tantalum vanadium oxide Ta2VO6 (P-31m)
functional: r2SCAN+U
field gradient Vzz (Ta): 14.7 ×10²¹ V/m²
field gradient's asymmetry (Ta): 0.00
quadrupole coupling size (Ta): 1126 MHz
highest NQR line (Ta): 241 MHz
field gradient Vzz (V): 0.37 ×10²¹ V/m²
field gradient's asymmetry (V): 0.00

ordered Hg0.5Zn0.5Se2C2N2 (I-4)
functional: r2SCAN+SOC
valence spin splitting: 6 meV
valence spin splitting coefficient α: 0.07 eV Å
conduction spin splitting: 0.00 meV

neodymium platinum boride NdPt3B (P4mm)
functional: r2SCAN
field gradient Vzz (B): -0.72 ×10²¹ V/m²
field gradient's asymmetry (B): 0.00
quadrupole coupling size (B): 0.705 MHz
highest NQR line (B): 0.353 MHz

In5Se5Cl (P21/m)
functional: r2SCAN+rVV10
elastic constant (C44): 25.0 GPa
elastic constant (C55): 16.0 GPa
elastic constant (C66): 18.8 GPa
elastic constant (C15): -0.3 GPa
elastic constant (C25): 0.8 GPa
elastic constant (C35): 5.8 GPa

silica (Pnnm)
functional: r2SCAN
field gradient Vzz (Si): -0.49 ×10²¹ V/m²
field gradient's asymmetry (Si): 0.95

manganese(III) sulfate (R-3)
functional: r2SCAN+U
electron effective mass: 22.00 m_e

zinc cobalt fluoride ZnCoF5 (C2/c)
functional: r2SCAN+U
field gradient Vzz (Zn): 2.60 ×10²¹ V/m²
field gradient's asymmetry (Zn): 0.82
quadrupole coupling size (Zn): 7.68 MHz
highest NQR line (Zn): 2.09 MHz
field gradient Vzz (Co): 17.2 ×10²¹ V/m²
field gradient's asymmetry (Co): 0.41

C5HN7 (P21/c)
functional: r2SCAN+rVV10
calculated band gap: 2.92 eV

Pd3Pt3Sn2 (Pmmm)
functional: r2SCAN
colour CIELAB (L*): 84
colour CIELAB (a*): 1
colour CIELAB (b*): 2
colour CIELAB (C*): 2

Eu2O2(SO4) (C2/c)
functional: r2SCAN
mean Bader basin volume (Eu): 15.1 Å³
mean Bader basin volume (S): 3.3 Å³
mean Bader basin volume (O): 13.1 Å³

radium manganese oxide RaMn2O3 (Immm)
functional: r2SCAN+U
electrons per atom (filled shells, Mn 3d): 5.2
band centre from the valence band top (filled shells, Mn 3d): -2.80 eV
electrons per atom (filled shells, O 2p): 5.3
band centre from the valence band top (filled shells, O 2p): -3.26 eV

cadmium vanadium oxide CdVO3 (Pnma)
functional: r2SCAN+U
electron effective mass: 2.70 m_e

vanadium manganese boride VMnB (P-62m)
functional: r2SCAN
absorption of a small sphere in water (400 to 700 nm): 7.3 μm²/μm³
absorption of a small sphere in water (700 to 1350 nm): 1.8 μm²/μm³

plutonium trifluoride (P63/mmc)
functional: r2SCAN+U
nearest neighbours (Pu–F): 2.36 Å

K3La2CeTe6 (C2/m)
functional: r2SCAN+rVV10
magnetic moment: 0.08 μB/atom

manganese chromium vanadium oxide MnCr2VO6 (P1)
functional: HSE06
sizes of the largest moments within atomic spheres (Mn): 4.03 μB
sizes of the largest moments within atomic spheres (Cr): 2.45 μB
sizes of the largest moments within atomic spheres (V): 0.84 μB

Au2NiAl (P4/mmm)
functional: r2SCAN
permittivity at 633 nm (ε1): 7.6
permittivity at 633 nm (ε2): 19

CsBaHg4 (P6/mmm)
functional: r2SCAN
absorption of a small sphere in water (400 to 700 nm): 22 μm²/μm³
absorption of a small sphere in water (700 to 1350 nm): 11 μm²/μm³

MnCuAuGa intermetallic (F-43m)
functional: r2SCAN
remark: elastically unstable
elastic constant (C11): 118 GPa
elastic constant (C12): 128 GPa
elastic constant (C44): 56.7 GPa

NaMn(CN)3 (R-3)
functional: HSE06
calculated least direct gap: 2.15 eV

Sc6TeSe3S2 (C2/m)
functional: r2SCAN
plasma frequency: 3.02 eV
rms Fermi velocity: 3.48 ×10⁵ m/s
resistivity times mean free path: 20.8 ×10⁻¹⁶ Ω m²
lowest plasma frequency: 2.32 eV
highest plasma frequency: 3.64 eV
resistivity times mean free path along best axis: 15.4 ×10⁻¹⁶ Ω m²

LiScSi2O6 (P21/c)
functional: r2SCAN
density: 3.08 g/cm³

silver indium fluoride Ag3InF7 (Cm)
functional: r2SCAN
electrons per atom (filled shells, Ag 4d): 9.7
band centre from the Fermi level (filled shells, Ag 4d): -1.57 eV
electrons per atom (filled shells, In 5s): 0.4
band centre from the Fermi level (filled shells, In 5s): -6.45 eV
electrons per atom (filled shells, In 5p): 0.5
band centre from the Fermi level (filled shells, In 5p): -4.84 eV

K(HF)2(AsF6) (C2/m)
functional: r2SCAN
volume: 13.7 Å³/atom

Sr3In8Sn3 (Immm)
functional: r2SCAN
volume: 29.0 Å³/atom

scandium platinum germanide Sc4Pt3Ge (R-3m)
functional: r2SCAN
absorption of a small sphere in water (400 to 700 nm): 21 μm²/μm³
absorption of a small sphere in water (700 to 1350 nm): 7.4 μm²/μm³

C24H24MnN6O4 (P-1)
functional: HSE06
calculated least direct gap: 3.45 eV

strontium bismuth manganese oxide SrBiMn2O6 (I4mm)
functional: r2SCAN+U
states at the Fermi level: 0.097 per eV per atom

V5Ru2Ir intermetallic (I4/mmm)
functional: r2SCAN
formation energy: -0.40 eV/atom

Zr6Fe2Ga (Immm)
functional: r2SCAN
nearest neighbours (Fe–Fe): 2.39 Å
nearest neighbours (Zr–Fe): 2.60 Å
nearest neighbours (Fe–Ga): 2.87 Å
nearest neighbours (Zr–Ga): 2.87 Å

BaMg2Zn intermetallic (Cmcm)
functional: r2SCAN
states at the Fermi level per eV per atom of its element (Ba 5d): 1.13
states at the Fermi level per eV per atom of its element (Zn 3d): 0.004

RbAlF4 (I4/mcm)
functional: r2SCAN
nearest neighbours (Al–F): 1.75 Å
nearest neighbours (Rb–F): 2.70 Å